DFT results

Formula & Space group & Method & Remark & BiAlO$_3$–LaAlO$_3$ mixing energy (P4mm endmembers as reference) [meV atom⁻¹] \\
\hline
LaBiAl$_2$O$_6$ & No. 107 & RPA@r2SCAN & doubtful: the cell and its end members may not have kept one structure & 5.182 \\